Calculated properties

With r2SCAN meta-GGA, we obtain for Si incorporated on the Al sublattice next to Hf incorporated on the Al sublattice in α-Al2O3 (in the q = -2 charge state) a Bader charge of one Al atom 5.9 Å from the defect center of 2.51 e and a mean Bader charge per atom for 3 O atoms lying 6.1 Å from the defect center of -1.65 e.